SevenNet-l3i5 (machine-learned potential) predicts that Nb₂WVO₈(010) surface in #35 (10.2 Å thick film) (remark: not the ground state) has a surface formation energy of 0.69 J m⁻².

DFT-LDA predicts that the (11-20) surface of ZnSiN2 in R3m (7.6 Å film) has a surface formation energy of 1.49 J m⁻².